DFT results

[r²SCAN+rVV10 with HSE06 band edges] wurtzite CdSe in P63mc, F on Se's site, in the growth that favours it most: formation energy (E_F = E_g/2) = 0.67 eV
[HSE06 hybrid DFT] chalcopyrite silver gallium diselenide in I-42d, (102) facet, terminated by Se over Ag2Ga2Se2, from the bulk band edges: EA = 4.63 eV